Simulation summary

a Si dangling bond (backed by two Si and one O) near the interface of HfO2/SiO2 on Si(001) (0.6 Å into the Si from interface 1, the upper (001) face of Si against SiO2, total charge 0, reaction: Si• + HF → Si-F + H) was studied in HSE (remark: one path at one site in one model; the molecule starts bonded to another atom; the released atom ends up bonded, not free; not checked against measurements), where its relative energy of the initial state (zero: separated neutral dangling bond and HF gas molecule) equals -0.85 eV.